Calculated properties

Within HISS, the (101) surface of ReCr2O6 (P42/mnm) (8.0 Å film) is found to have a magnetic moment of 0.8 μB/atom.